Q: What does HSE06 hybrid DFT give for Cs2RbAsF6 (space group Fm-3m) (+1.6% uniaxial strain along [110], other dimensions held)?
A: The average nearest-neighbor distance is 2.383 Å, the shortest Cs–neighbor distance in the first coordination shell is 3.362 Å and the longest Cs bond length in the first coordination shell is 3.434 Å.

Task: estimate the r2SCAN meta-GGA result for magnesium orthotitanate (Mg2TiO4) (space group C2/m) (on the lattice of Mg2ZrO4).
Answer: average nearest-neighbor distance 2.001 Å and ⟨d⟩ from the Ti site to its 6 NNs 2.063 Å

Task: estimate the r2SCAN meta-GGA result for RbTlBa2Br6 (space group R3) (on the lattice of KTlBa2Br6).
Answer: average nearest-neighbor distance 3.208 Å and ⟨d⟩ from the Rb site to its 6 NNs 3.421 Å

Q: What does r2SCAN meta-GGA give for Al2SSe2 (space group Imm2) (on the lattice of Ga2SSe2) (remark: doubtful: two programs disagree under PBEsol)?
A: The average nearest-neighbor distance is 2.279 Å.

Task: estimate the r2SCAN meta-GGA result for RbK2LaCl6 (space group R3) (+4.5% uniaxial strain along [0001], other dimensions held).
Answer: average nearest-neighbor distance 2.932 Å, shortest Cl–neighbor distance in the first coordination shell 2.816 Å and longest Cl bond length in the first coordination shell 3.269 Å

Task: estimate the r2SCAN meta-GGA result for Pd2AuZn3 (space group P4/mmm) (+1.5% biaxial strain in the (001) plane, other dimensions held).
Answer: average nearest-neighbor distance 2.676 Å, shortest Au–neighbor distance in the first coordination shell 2.777 Å and longest Au bond length in the first coordination shell 2.995 Å

Q: What does r2SCAN meta-GGA give for MnNbAl (space group P6_3/mmc) (on the lattice of TiNbAl)?
A: The average nearest-neighbor distance is 2.682 Å and the ⟨d⟩ from the Mn site to its 11 NNs is 2.851 Å.

Task: estimate the r2SCAN meta-GGA result for ZnLa2N2 (space group I4/mmm) (on the lattice of MgLa2N2).
Answer: average nearest-neighbor distance 2.342 Å and ⟨d⟩ from the Zn site to its 2 NNs 2.168 Å

Q: What does r2SCAN meta-GGA give for HfIrGa (space group F-43m) (on the lattice of HfIrSn)?
A: The average nearest-neighbor distance is 2.739 Å and the ⟨d⟩ from the Ga site to its 4 NNs is 2.739 Å.

Q: What does r2SCAN meta-GGA give for V2IrC (space group R3m) (+1% uniaxial strain along [11-20], other dimensions held)?
A: The average nearest-neighbor distance is 2.162 Å, the shortest Ir–neighbor distance in the first coordination shell is 2.667 Å and the longest Ir bond length in the first coordination shell is 2.863 Å.

Q: What does r2SCAN meta-GGA give for GaAl3P4 (space group P3m1) (on the lattice of GaAl3As4)?
A: The average nearest-neighbor distance is 2.454 Å and the ⟨d⟩ from the P site to its 4 NNs is 2.458 Å.

Q: What does HSE06 hybrid DFT give for Cu2HgSiSe4 (space group I-42m) (-4.5% biaxial strain in the (001) plane, other dimensions held)?
A: The average nearest-neighbor distance is 2.320 Å, the shortest Se–neighbor distance in the first coordination shell is 2.252 Å and the longest Se bond length in the first coordination shell is 2.590 Å.

Task: estimate the HSE06 hybrid DFT result for calcium disulfide (CaS2) (space group Immm) (on the lattice of BaS2).
Answer: average nearest-neighbor distance 2.480 Å and ⟨d⟩ from the Ca site to its 8 NNs 3.226 Å

Task: estimate the r2SCAN+D3(BJ) result for TaNbCS2 (space group C2/m) (on the lattice of TaNbCSe2).
Answer: average nearest-neighbor distance 2.344 Å and ⟨d⟩ from the S site to its 3 NNs 2.496 Å

Q: What does HSE06 hybrid DFT give for hafnium silicate (HfSiO4) (space group P6_3mc) (on the lattice of TiSiO4)?
A: The average nearest-neighbor distance is 1.605 Å and the ⟨d⟩ from the Hf site to its 4 NNs is 1.851 Å.

Q: What does r2SCAN meta-GGA give for InGaScP3 (space group P6_3mc) (on the lattice of InGaAlP3)?
A: The average nearest-neighbor distance is 2.397 Å and the ⟨d⟩ from the Sc site to its 4 NNs is 2.475 Å.

Q: What does r2SCAN meta-GGA give for PtRu (space group R-3m) (on the lattice of PtCu)?
A: The average nearest-neighbor distance is 2.640 Å and the ⟨d⟩ from the Ru site to its 12 NNs is 2.681 Å.

Q: What does r2SCAN meta-GGA give for RhAu2Zn3 (space group P4/mmm) (on the lattice of RhNi2Zn3)?
A: The average nearest-neighbor distance is 2.494 Å and the ⟨d⟩ from the Au site to its 14 NNs is 2.695 Å.

Task: estimate the r2SCAN meta-GGA result for La2Ag4ZnIn3 (space group Amm2) (+2.25% shear strain between [100] and [010]).
Answer: average nearest-neighbor distance 2.789 Å, shortest La–neighbor distance in the first coordination shell 3.453 Å and longest La bond length in the first coordination shell 4.228 Å

Task: estimate the r2SCAN meta-GGA result for MgZnGeO4 (space group Imma) (on the lattice of MgZnSnO4).
Answer: average nearest-neighbor distance 1.972 Å and ⟨d⟩ from the Ge site to its 6 NNs 1.981 Å

Task: estimate the r2SCAN meta-GGA result for ZrSi5N8 (space group R-3m) (on the lattice of ZrGe5N8).
Answer: average nearest-neighbor distance 1.890 Å and average first-shell bond length around the Si site 1.983 Å

Task: estimate the r2SCAN meta-GGA result for K3BiTe4 (space group I-43m) (on the lattice of K3SbTe4).
Answer: average nearest-neighbor distance 3.106 Å and ⟨d⟩ from the Bi site to its 4 NNs 2.858 Å

Task: estimate the r2SCAN meta-GGA result for MoNbAl2 (space group P4/mmm) (on the lattice of TiNbAl2).
Answer: average nearest-neighbor distance 2.817 Å and ⟨d⟩ from the Mo site to its 12 NNs 2.845 Å

Task: estimate the r2SCAN meta-GGA result for CsBiS2 (space group R3m) (on the lattice of TlBiS2).
Answer: average nearest-neighbor distance 2.920 Å and ⟨d⟩ from the Cs site to its 6 NNs 3.304 Å